DFT results

compound, symmetry, theory, remark, result, expt.
orthorhombic Sr2PbO4, "Cmce, orthorhombic", TASK, doubtful, hole effective mass (harmonic mean over directions) 0.746 m_0, -
rhombohedral CaMgZnWO6, "R3, rhombohedral", r2SCAN meta-GGA, doubtful, hole effective mass (harmonic mean over directions) 3.409 m_0, -
CsRb2InBr4, P2/m, r2SCAN meta-GGA, doubtful, hole effective mass (harmonic mean over directions) 2.393 m_0, -
trigonal YIn2GaN4, "P3m1, trigonal", r2SCAN meta-GGA, -, hole effective mass (harmonic mean over directions) 0.575 m_0, -
Zn4SSeTe2, Amm2, DFT (PBEsol), -, "hole effective mass (harmonic mean over directions) 0.207 m_0; shear modulus (VRH average) 26.89 GPa; Hill-averaged Young's modulus 70.02 GPa; ν (Hill average) 0.302; speed of sound (longitudinal, polycrystalline) 4.194 km s⁻¹", -
tetragonal ordered Cs0.5Rb0.5K2TeH, "I4/mmm, tetragonal", mTASK, doubtful, hole effective mass (harmonic mean over directions) 1.073 m_0, -
triclinic RbScZnBrCl5, "P1, triclinic", DFT (PBEsol), doubtful, hole effective mass (harmonic mean over directions) 3.393 m_0, -
NaAg3HfSe4, P-43m, MS1, -, hole effective mass (harmonic mean over directions) 0.640 m_0, -
Sn2Cd2SeTe3, Pm, DFT (PBEsol), -, "hole effective mass (harmonic mean over directions) 0.503 m_0; shear modulus (VRH average) 12.35 GPa; Hill-averaged Young's modulus 33.17 GPa; highest phonon frequency at q = 0 for the cell used in the calculation 166.7 1/cm; ν (Hill average) 0.343; speed of sound (longitudinal, polycrystalline) 2.955 km s⁻¹", -
LaTlSe2, R-3m, PBEsol+U, -, hole effective mass (harmonic mean over directions) 0.315 m_0, -
K2GeSeTe, P21/m, r2SCAN+rVV10, -, hole effective mass (harmonic mean over directions) 0.438 m_0, -
monoclinic Zn3PCl2I, "Pm, monoclinic", DFT (PBEsol), -, "hole effective mass (harmonic mean over directions) 0.385 m_0; shear modulus (VRH average) 15.45 GPa; Hill-averaged Young's modulus 39.66 GPa; ν (Hill average) 0.283; speed of sound (longitudinal, polycrystalline) 3.587 km s⁻¹", -
cubic ordered Sr0.75Ca0.25Cl2, "Pm-3m, cubic", TPSS, -, hole effective mass (harmonic mean over directions) 1.063 m_0, -
hexagonal ordered Rb0.5Cs0.5InSe2, "P-6m2, hexagonal", r2SCAN+D3(BJ)+SOC, doubtful, hole effective mass (harmonic mean over directions) 0.697 m_0, -
orthorhombic ordered Ga0.5Al0.5Sb, "Pmn21, orthorhombic", DFT-LDA, -, hole effective mass (harmonic mean over directions) 0.137 m_0; shear modulus (VRH average) 32.81 GPa; Hill-averaged Young's modulus 82.40 GPa; ν (Hill average) 0.256; empirically estimated Vickers hardness 4.954 GPa, "Ga0.5Al0.5Sb (alloy, F-43m): Knoop hardness = 335 kgf/mm² (polycrystal)"
tetragonal K2CaTa2O7, "I4/mmm, tetragonal", r2SCAN+D3(BJ), -, hole effective mass (harmonic mean over directions) 1.977 m_0, -
triclinic Ga6AsP3Sb2, "P1, triclinic", r2SCAN meta-GGA, -, hole effective mass (harmonic mean over directions) 0.149 m_0, -
tetragonal Rb2GaH5, "I4mm, tetragonal", r2SCAN meta-GGA, -, hole effective mass (harmonic mean over directions) 1.057 m_0, -
trigonal SrGaSb, "P3m1, trigonal", GLLB-SC, -, hole effective mass (harmonic mean over directions) 0.233 m_0, -
Cd4Zn3S6Se, R3m, r2SCAN meta-GGA, -, hole effective mass (harmonic mean over directions) 0.487 m_0, -
rhombohedral LaSeF, "R-3m, rhombohedral", WC, -, hole effective mass (harmonic mean over directions) 0.728 m_0, -
orthorhombic RbLiCdSeS, "C2221, orthorhombic", DFT (PBEsol), -, hole effective mass (harmonic mean over directions) 0.582 m_0; shear modulus (VRH average) 12.29 GPa; Hill-averaged Young's modulus 31.75 GPa; highest phonon frequency at q = 0 for the cell used in the calculation 352.5 1/cm; alloy formation enthalpy from the I-4m2 parent compounds RbLiCdS2 and RbLiCdSe2 2.906 meV/atom; ν (Hill average) 0.292, -
orthorhombic Mg2GeO4, "Imma, orthorhombic", DFT (PBEsol), doubtful, hole effective mass (harmonic mean over directions) 3.120 m_0, -
monoclinic Sc4S2TeSeH4, "C2/m, monoclinic", DFT (PBEsol), -, "hole effective mass (harmonic mean over directions) 0.149 m_0; shear modulus (VRH average) 81.55 GPa; Hill-averaged Young's modulus 192.4 GPa; ν (Hill average) 0.180; speed of sound (longitudinal, polycrystalline) 6.685 km s⁻¹", -
tetragonal ordered Mg0.8Zn0.2Se, "I-4m2, tetragonal", r2SCAN meta-GGA, -, hole effective mass (harmonic mean over directions) 0.588 m_0, -
orthorhombic CaZn4SeTe4, "Imm2, orthorhombic", r2SCAN+D3(BJ), -, hole effective mass (harmonic mean over directions) 0.658 m_0, -
tetragonal ordered K0.5Rb0.5NaS, "P4mm, tetragonal", DFT (PBEsol), -, hole effective mass (harmonic mean over directions) 1.365 m_0; shear modulus (VRH average) 12.93 GPa; Hill-averaged Young's modulus 33.06 GPa; C11 46.96 GPa; C12 7.27 GPa, -
orthorhombic TiMnSn2O8, "Immm, orthorhombic", rVV10+U, doubtful: the gap is so narrow that the bands may be inverted, hole effective mass (harmonic mean over directions) 1.591 m_0, -
cubic CsRbTe, "F-43m, cubic", LMBJ, doubtful, hole effective mass (harmonic mean over directions) 3.106 m_0, -
trigonal Pb2CaS3, "P-3m1, trigonal", TASK, -, hole effective mass (harmonic mean over directions) 0.287 m_0, -
RbGeH2, C2, DFT-LDA, -, hole effective mass (harmonic mean over directions) 1.749 m_0, -
rhombohedral B4P2AsSb, "R3m, rhombohedral", GFN1-xTB (tight binding), -, hole effective mass (harmonic mean over directions) 0.224 m_0; shear modulus (VRH average) 115.0 GPa; Hill-averaged Young's modulus 275.1 GPa; C11 321.7 GPa; C12 71.54 GPa, -